rev-vdW-DF2 run on clean Al(111), ordered monolayer of the phosphonic acid C10H6F17O3P (R-PO(OH)2 → RPO3* + H2, R = 1H,1H,2H,2H-perfluorodecyl), 1-molecule cell, 2.9 molecules/nm² (remark: this kind of calculation missed its lab check; such tilts were far too large) finished: tilt of the tails from the surface normal = 48 degrees